Calculated properties

## non-crystalline Al2O3 with 7.2 surface OH groups per square nanometer, H2 adsorbed on a full inhibitor layer of 1,2,4-triazole (bound by triazole + OH* → C2H2N3* + H2O; 2.7 per nm²), cell footprint 1.11 nm²
r²SCAN+rVV10 results
remark: one patch of a glass that a learned potential made; the slab has a lower form
shortest adsorbate–surface H–N distance (H of the adsorbate, N of the surface): 2.43 Å
net Bader charge of the adsorbed molecule: -0.01 e

## reaction cyclo[CH2CH2CH2CHCHCH]* → chd* + H* on Al-terminated RuAl(100), chd: 1,3-cyclohexadiene
rev-vdW-DF2 results
remark: this method missed its lab check
Ea from the adsorbed reactant: 1.18 eV